hydroxyl-terminated monoclinic-phase HfO2(-111) carrying 2.3 singly coordinated and 2.3 bridging OH groups per nm², after 3.1 OH groups per nm² were each replaced by one F, reaction OH(surface) + 1/2 F2(g) → F(surface) + 1/2 O2(g) + 1/2 H2(g), 1.31 nm² cell by HSE06//r²SCAN+rVV10 (remark: not checked against measurements) => mean reaction energy (from zero up to this coverage) -0.79 eV
pristine Mo(110), inhibitor layer of hexanethiol (bound by HexSH → C6H13* + S* + ½ H2), 1.54 nm² cell by r²SCAN+rVV10 (remark: this method missed its lab check on layers' densities and losses; the first product reacted further; this form may be reached only by further steps) => reaction energy per added molecule (from 0 to 0.7 per nm²) -4.90 eV, reaction energy per added molecule (from 0.7 to 1.3 per nm²) -4.98 eV, reaction energy per added molecule (from 1.3 to 2 per nm²) -4.30 eV, reaction energy per added molecule (from 2 to 2.6 per nm²) -3.93 eV, reaction energy per added molecule (from 2.6 to 3.3 per nm²) -2.97 eV
amorphous Si3N4 with 4.3 NH2 and 4.3 NH per nm², carrying the product of N-H* + Mo(NMe2)4 → N-Mo(NMe2)3* + HNMe2, reaction Mo(NMe2)3* + H2 → MoH(NMe2)2* + HNMe2, 1.16 nm² cell by r²SCAN+rVV10 (remark: one patch of a glass that a learned potential made; the reference surface relaxed to a lower form; the slab has a lower form) => H-N distance at the transition state (a bond that the reaction forms) 1.32 Å, Mo-H distance at the transition state (a bond that the reaction forms) 1.92 Å, H-H distance at the transition state (a bond that the reaction breaks) 1.01 Å, Mo-N distance at the transition state (a bond that the reaction breaks) 2.10 Å, lower bound on the transition state's imaginary frequency 1146 cm-1, zero-point correction to the transition-state energy (relative to the separated reactants) 0.12 eV
interstitial S inside the layer in free-standing monolayer WS2 (2H) under 2% biaxial tension by rev-vdW-DF2 (remark: the same atoms are lower as another defect; such values missed their lab check) => transition level above valence band (+1/0) 0.01 eV, transition level below conduction band (+1/0) 1.44 eV, transition level relative to the vacuum level (+1/0) -5.86 eV